DFT results

HSE06 predicts that the (110) surface of Ru1 Zn1 Zr2 (P4/mmm) (slab thickness = 4.6 Å) has an E_vac − EF of 3.9 eV.
HSE06 predicts that the (100) surface of Se4 Sn1 Y5 (I4/m) (slab thickness = 18.3 Å) has an E_vac − EF of 2.8 eV.